[HSE06+BSE] ordered Sn0.25Si0.75O2 (space group C2/m), lattice parameters set to GeSi3O8 values: refractive index at λ = 589 nm from the Bethe–Salpeter equation = 1.814